Calculations on an O atom (bonded to 1 In and 2 Ga; 2.83 Å from the defect) at interstitial H (charge -1; as H on metal; nearest metals Ga at 1.5 Å, Ga at 2.8 Å, Ga at 3.1 Å, Ga at 3.3 Å and In at 3.4 Å) in amorphous In-Ga mixed oxide with a molar In-to-Ga ratio of 1:5 with r2SCAN (remark: not checked against measurements; a learned potential made the glass; usually not the lowest form at this charge; without the cell's charged background, about 0.2 eV higher per unit of positive charge; with the core hole its sign may differ) yield an initial-state O 1s binding-energy shift (relative to its element's mean in the defect-free film) of -0.54 eV and an initial-state O 1s binding-energy shift (relative to the same atom without the defect) of -0.43 eV.

Calculations on an O atom (bonded to 4 In; 3.11 Å from the defect) at interstitial H (charge -1; as a hydroxyl; nearest metals In at 2.7 Å, In at 2.7 Å, In at 2.8 Å, In at 3.0 Å and In at 3.1 Å) in In₂O₃ in the amorphous phase with r2SCAN (remark: not checked against measurements; a learned potential made the glass; it may ionize in a larger cell; metals trap two of the electrons, and in HSE06 such forms are almost never as stable as charge +1; without the cell's charged background, about 0.2 eV higher per unit of positive charge; with the core hole its sign may differ) yield an initial-state O 1s binding-energy shift (relative to its element's mean in the defect-free film) of -0.08 eV and an initial-state O 1s binding-energy shift (relative to the same atom without the defect) of -0.04 eV.

With r2SCAN, we obtain for an O atom (bonded to 1 In and 2 Ga; 3.02 Å from the defect) at an O vacancy (charge 0; the missing O was bonded to 2 In and 1 Ga; nearest metals In at 1.9 Å, In at 1.9 Å, Ga at 3.0 Å, In at 3.1 Å and Ga at 3.5 Å) in amorphous InGaZnO4 (remark: not checked against measurements; a learned potential made the glass; with the core hole its sign may differ) an initial-state O 1s binding-energy shift (relative to its element's mean in the defect-free film) of 0.47 eV and an initial-state O 1s binding-energy shift (relative to the same atom without the defect) of 0.29 eV.

With r2SCAN, we obtain for an O atom (bonded to 2 In and 2 Zn; to 2 In and 1 Zn without the defect; 3.62 Å from the defect) at an O vacancy holding one H (charge -1; as H on metal; the missing O was bonded to 1 In, 1 Ga and 2 Zn; nearest metals Zn at 2.0 Å, In at 2.1 Å, Zn at 2.3 Å, Ga at 2.4 Å and Zn at 2.9 Å) in a-In–Ga–Zn–O with cation ratio In:Ga:Zn = 5:1:6 (remark: not checked against measurements; a learned potential made the glass; it may ionize in a larger cell; metals trap two of the electrons, and in HSE06 such forms are almost never as stable as charge +1; without the cell's charged background, about 0.2 eV higher per unit of positive charge; with the core hole its sign may differ) an initial-state O 1s binding-energy shift (relative to its element's mean in the defect-free film) of 0.02 eV and an initial-state O 1s binding-energy shift (relative to the same atom without the defect) of 0.10 eV.

With r2SCAN, we obtain for an O atom (bonded to 3 In and 1 Ga; 3.97 Å from the defect) at interstitial H (charge -1; as a hydroxyl; nearest metals Ga at 2.5 Å, In at 2.7 Å, Ga at 2.8 Å, In at 3.1 Å and Ga at 3.3 Å) in amorphous In-Ga mixed oxide with a molar In-to-Ga ratio of 1:1 (remark: not checked against measurements; a learned potential made the glass; it may ionize in a larger cell; metals trap two of the electrons, and in HSE06 such forms are almost never as stable as charge +1; includes a lasting rearrangement of the glass; without the cell's charged background, about 0.2 eV higher per unit of positive charge; with the core hole its sign may differ) an initial-state O 1s binding-energy shift (relative to its element's mean in the defect-free film) of -0.36 eV and an initial-state O 1s binding-energy shift (relative to the same atom without the defect) of -0.12 eV.

Calculations on an O atom (bonded to 3 In and 1 Zn; 3.34 Å from the defect) at interstitial H (charge -1; as a hydroxyl; nearest metals Zn at 2.4 Å, Zn at 2.4 Å, Zn at 2.6 Å, In at 2.9 Å and In at 3.0 Å) in a-In–Ga–Zn–O with cation ratio In:Ga:Zn = 2:1:2 with r2SCAN (remark: not checked against measurements; a learned potential made the glass; it may ionize in a larger cell; metals trap two of the electrons, and in HSE06 such forms are almost never as stable as charge +1; includes a lasting rearrangement of the glass; without the cell's charged background, about 0.2 eV higher per unit of positive charge; with the core hole its sign may differ) yield an initial-state O 1s binding-energy shift (relative to its element's mean in the defect-free film) of -0.30 eV and an initial-state O 1s binding-energy shift (relative to the same atom without the defect) of -0.54 eV.

With r2SCAN, we obtain for an O atom (bonded to 1 In and 3 Zn; 3.66 Å from the defect) at an O vacancy (charge 0; the missing O was bonded to 1 In and 3 Zn; nearest metals Zn at 1.4 Å, Zn at 1.8 Å, Zn at 1.9 Å, In at 2.3 Å and Zn at 3.0 Å) in amorphous In-Zn mixed oxide with a molar In-to-Zn ratio of 1:1 (remark: not checked against measurements; a learned potential made the glass; with the core hole its sign may differ) an initial-state O 1s binding-energy shift (relative to its element's mean in the defect-free film) of -0.68 eV and an initial-state O 1s binding-energy shift (relative to the same atom without the defect) of -0.04 eV.

Calculations on an O atom (bonded to 3 In and 1 Zn; to 2 In and 1 Zn without the defect; 3.63 Å from the defect) at interstitial H (charge -1; as a hydroxyl; nearest metals In at 2.7 Å, In at 2.8 Å, In at 2.9 Å, Ga at 2.9 Å and Ga at 2.9 Å) in a-In–Ga–Zn–O with cation ratio In:Ga:Zn = 2:1:1 with r2SCAN (remark: not checked against measurements; a learned potential made the glass; metals trap two of the electrons, and in HSE06 such forms are almost never as stable as charge +1; includes a lasting rearrangement of the glass; without the cell's charged background, about 0.2 eV higher per unit of positive charge; with the core hole its sign may differ) yield an initial-state O 1s binding-energy shift (relative to its element's mean in the defect-free film) of 0.04 eV and an initial-state O 1s binding-energy shift (relative to the same atom without the defect) of -0.28 eV.